Simulation summary

* a single Al adatom at a B step (with a triangular microfacet) of Mg(0001): r2SCAN+rVV10 (remark: this method missed its lab check on metal adatoms; one such structure, met by chance) free-atom-referenced adsorption energy once the atom has entered or restructured the surface -3.410 eV